HSE run on Pt2PdAl [P4/mbm], Ir substituting for Pt, 1 in 16 finished: density of states within about 0.4 eV of the Fermi energy = 0.360 states/eV per atom
r²SCAN run on PtIr3 [I4/mmm, no. 139], Cu substitutional on Pt (Cu(Pt)), 1 in every 8 substituted finished: density of states within about 0.4 eV of the Fermi energy = 1.038 states/eV per atom
DFT-LDA run on Sc3AlN2 [P63/mmc], S substituting for N, 1 in 16 finished: density of states within about 0.4 eV of the Fermi energy = 0.382 states/eV per atom
HSE run on Zn3Mg4 [P6/mmm, no. 191] finished: density of states within about 0.4 eV of the Fermi energy = 0.273 states/eV per atom